Simulation summary

## Nb2O5 (C2/m, No. 12)
HSE06 results
remark: doubtful: a label or description may not fit the structure that was computed
lattice parameter b: 6.668 Å
density: 3.573 g cm⁻³
β (conventional cell): 129.9 degrees
mean separation ⟨d⟩ between niobium and its 5 closest neighbors: 1.921 Å
experimental value: Nb2O5 (phase not stated): density = 4.47 g/cm³

## RuAg2O2F4 (C2/m)
rev-vdW-DF2 results
lattice parameter b: 5.778 Å
density: 5.357 g cm⁻³
mean nearest-neighbour (NN) spacing: 1.932 Å
β (conventional cell): 120.2 degrees
avg. NN distance (O): 1.753 Å

## Fr2TlTaO4 (Imm2), S substituting for O (5-fold site), 25% S
HSE06 results
remark: doubtful
lattice parameter b: 9.366 Å

## GaAg2Au2 (C2/c, No. 15)
PBEsol results
lattice parameter b: 5.105 Å
density: 13.60 g cm⁻³
mean nearest-neighbour (NN) spacing: 2.752 Å
mean separation ⟨d⟩ between gallium and its 12 closest neighbors: 2.865 Å